Simulation summary

Task: estimate the GGA-PBE result for NbSiAs (P4/nmm).
Answer: lowest Γ-point phonon frequency excluding acoustic modes (imaginary reported as negative) 103.1 1/cm

Q: What does GGA-PBEsol give for a freestanding sheet of GaS (gallium monosulfide) (biaxial strain ε∥ = +1.5%)?
A: The strain energy per atom is 3.572 meV per atom and the mean in-plane 2D stress (positive = tensile) is 1.380 N/m.

Task: estimate the GGA-PBEsol result for Ga2AlAs3 (P3m1) ((0001)-plane biaxial strain: -2.25%).
Answer: hole effective mass mh* harmonically averaged over directions 0.136 mₑ, strain energy per atom 12.49 meV per atom and mean biaxial stress (tension positive) -3.933 GPa

Q: What does GGA-PBE give for Pb2HfTaO6 (Fm-3m)?
A: The electronic DOS g(EF) is 0.460 states/eV per atom.